Computed values

rSCAN gives SnPbGe2 (Pmc21, #26) a density of states within about 0.2 eV of the Fermi energy of 0.060 states/eV per atom.
r2SCAN-L gives BaRu2SbP (I4mm, #107) (in the unit cell of BaRu2AsP) a density of states within about 0.2 eV of the Fermi energy of 0.404 states/eV per atom.
rev-vdW-DF2 predicts that Ta2ReTe3S3 (Cm, #8) has a density of states within about 0.2 eV of the Fermi energy of 0.336 states/eV per atom.
vdW-DF3-opt1 gives 1T-TiSe2 (+1.5% strain along [1-100], no Poisson relaxation) a density of states within about 0.2 eV of the Fermi energy of 0.310 states/eV per atom and an average electron speed at the Fermi level of 3.249 10⁵ m/s.
TASK predicts that CuSnNS (R-3m) has a density of states within about 0.2 eV of the Fermi energy of 0.205 states/eV per atom.
DFT-r2SCAN predicts that CuSi (Immm, #71) has a density of states within about 0.2 eV of the Fermi energy of 0.242 states/eV per atom and an average electron speed at the Fermi level of 8.613 10⁵ m/s.
DFT-HSE06 gives Au4CuAg4 (I-42m, #121) (in the unit cell of Au4CuIn4) a density of states within about 0.2 eV of the Fermi energy of 0.233 states/eV per atom.
MS2 predicts that MnP-type PdGe (Pnma) (at 5 GPa) has a density of states within about 0.2 eV of the Fermi energy of 0.232 states/eV per atom.